Computed values

Within r2SCAN+rVV10, the ligand transfer F* + B(CH3)3 → CH3* + BF(CH3)2, which hands CH3 to a top Zr atom (originally bonded to 6 F) on β-ZrF₄ (-111) facet (surface area of 1.80 nm² per cell) is found to have a length of the new C-Zr bond in the product of 2.18 Å.